Computed values

* mullite-type Bi2Al4O9: r²SCAN r2SCAN phonon thermal conductivity κ_ph in the direction of best heat conduction at room temperature 9.46 W/(m·K)
* rhombohedral LaAlO3 in R-3c: r²SCAN r2SCAN phonon thermal conductivity κ_ph in the direction of best heat conduction at room temperature 11.26 W/(m·K)
* Ca4ZrTi3Ge4O20 in P-1: r²SCAN r2SCAN phonon thermal conductivity κ_ph in the direction of best heat conduction at room temperature 3.16 W/(m·K)
* Ba2ScSbO6 in Fm-3m: r²SCAN r2SCAN phonon thermal conductivity κ_ph in the direction of best heat conduction at room temperature 8.98 W/(m·K)
* BaGeO3 in P212121: r²SCAN r2SCAN phonon thermal conductivity κ_ph in the direction of best heat conduction at room temperature 1.96 W/(m·K)
* Y2GaN3 in C2/c: r²SCAN r2SCAN phonon thermal conductivity κ_ph in the direction of best heat conduction at room temperature 3.10 W/(m·K)